compound & symmetry & system & theory & result \\
\hline
Sr3Cd2P2Se2 & R-3m & - & r2SCAN meta-GGA & mass density 4.84 g/cm³; E$_{hull}$ (compound itself excluded from the hull) 2 meV/atom; cohesive energy 3.62 eV atom⁻¹ \\
RaB$_{2}$O$_{4}$ & Pnnm, orthorhombic & - & r²SCAN+rVV10 & mass density 5.97 g/cm³; E$_{hull}$ (compound itself excluded from the hull) -33 meV/atom; cohesive energy 6.57 eV atom⁻¹ \\
KFe$_{12}$As$_{6}$ & P$\bar{3}$1m, trigonal & - & r2SCAN meta-GGA & mass density 6.59 g/cm³; E$_{hull}$ (compound itself excluded from the hull) 39 meV/atom; cohesive energy 4.01 eV atom⁻¹; D(E$_{F}$) 0.49 per eV per atom \\
TlIr2O4 & Pmmn & no spin & r2SCAN meta-GGA & mass density 9.93 g/cm³; cohesive energy 4.69 eV atom⁻¹; D(E$_{F}$) 0.529 per eV per atom \\